DFT results

* (111)-oriented Ga2Nd2O7Sr surface (#136): r2SCAN surface energy 1.29 J/m2